DFT results

With r²SCAN, we obtain for Y diffusion in bulk fcc Rh (remark: this method missed its lab check) an Y_Rh–V_Rh pair migration barrier of 1.80 eV.